According to SevenNet-l3i5+D3(BJ) (machine-learned potential), a Ta_{Nb} (q = 0) center in N3 Nb2 Ta1 (space group R32) (referenced to the elemental phases, 24 atoms per supercell, biaxial ε_∥ = -1% in (0001)) has a formation enthalpy of -0.22 eV. According to r²SCAN, Cs1 H4 Rb3 (space group Pm-3m) has a formation energy per atom of -0.25 eV per atom. At the r²SCAN level, the (11-20) facet of C1 Ge2 Sn3 (space group P3m1) (6.2 Å thick film) shows a WF of 4.57 eV. At the r²SCANh level, zincblende MgSe shows a computed largest eigenvalue gap in the neighborhood of the Fermi level of 3.905 eV and a computed E_gap (HOMO-LUMO) of 3.905 eV. Experimentally, it has a band gap of 4.05 eV (zinc blende, 300 K).